1. hydroxylated α-Al2O3(0001) termination with 15.3 μ-OH/nm², C atom (in a molecule with no bond to the surface; bonded to 3 H and C; one of 3 alike) of intact adsorbed (3-aminopropyl)triethoxysilane, adsorbate coverage of 0.73 per nm²: PBEsol ΔSCF on r²SCAN+rVV10 geometries (remark: not checked against measurements) core-level C 1s binding-energy shift (relative to C bonded to 3 H and C in gaseous APTES) -0.32 eV
2. diffusion of the interstitial N along the coincidence interface of B20 CoSi(001) with Ti-terminated TiN(111), lattices matched 6:15 by surface cells, in-plane rotation 0°, TiN lattice strained to fit by 1.5% and -2.4%: RPBE (remark: the same calculation in r2SCAN missed its lab check; an idealized interface; not relaxed in its magnetic state; the interface was relaxed in a higher electronic state) segregation energy from the same defect in bulk CoSi (negative if bound) -3.39 eV
3. amorphous multicomponent oxide with In, Ga and Zn cations in a mole ratio of 2:1:3, O atom (bonded to 1 In, 1 Ga and 1 Zn at 1.83 to 2.08 Å), melt-quench model no. 3, without defects: DFT (r2SCAN) (remark: such values missed their lab check; a learned potential made the glass) quadrupole coupling C_Q of ¹⁷O 3.37 MHz, field-gradient asymmetry η 0.47
4. 4H-SiC (space group P63mc), Al on C's site, 4H polytype, hexagonal (h) C site, charge +3, 2 unpaired electrons, Al relaxed off the site, like an interstitial beside a vacancy, no free-carrier scattering, 1e20 defects/cm³: r²SCAN + T-matrix and Boltzmann transport (remark: this method missed its lab check on dopants that give free carriers; the defect's scattering is probably a little low; leaves out scattering by the defect's spin or reorientation) lattice thermal conductivity at 300 K (perpendicular to c) 166 W/(m K), lattice thermal conductivity at 300 K (along c) 131 W/(m K)
5. bare Ru(0001), C atom (bonded to O and 2 C, and to Ru of the surface; C-O 1.30 Å, C-C 1.46 to 1.49 Å, C-surface Ru 2.48 Å) of intact adsorbed Ru(acac)3, coverage 0.63 per nm²: RPBE ΔSCF on r²SCAN+rVV10 geometries (remark: not checked against measurements; partly dissociated, with a bond stretched by over 18%) core-level C 1s binding-energy shift (relative to C bonded to 4 H in gaseous CH4, after adding the adsorbate-free surface's work function) -0.07 eV
6. MeOH adsorbed on fluorinated wurtzite ZnO(0001), with 5.6 bridging F per nm², coverage 0.92 per nm², intact: RPBE-D3//r²SCAN+rVV10 (remark: not checked against measurements; the slab has an unscreened polarization field; a bond of the surface opens) adsorption energy (negative if bound) -1.16 eV
7. rutile tin(IV) oxide (space group P42/mnm), Ca_{Sn}, minimum-energy configuration at every charge state: hybrid DFT (HSE06) (remark: not checked against measurements) transition level above valence band (0/-1) 0.89 eV, pressure coefficient of the transition level's height above the valence band (0/-1) -2 meV/GPa, pressure coefficient of the transition level's depth below the conduction band (0/-1) 57 meV/GPa
8. hydroxylated (010) surface of β-Ga2O3 with OH densities of 5.8 nm⁻² (terminal) and 5.8 nm⁻² (bridging), surface O atom (bonded to 2 Ga, and to Ga of the adsorbate; 1.7 Å below the adsorbate-free surface's top heavy atom; one of 2 alike) beside the adsorbed product of the step O-H* + O-GaMe2* → (O)2GaMe* + CH4 (earlier: GaMe3 binds at O-H and loses Me as CH4), adsorbate coverage of 0.73 per nm²: r²SCAN ΔSCF on r²SCAN+rVV10 geometries (remark: its lab check passed, but had no case like this; the product may have lower forms) core-level O 1s binding energy (from the vacuum level of the adsorbate-free surface, calibrated to one measured line) 535.61 eV, core-level O 1s binding-energy shift (relative to the substrate's own line) -0.13 eV, initial-state part of the O 1s shift (relative to the substrate's own line) -0.14 eV, final-state (screening) part of the O 1s shift (relative to the substrate's own line) 0.01 eV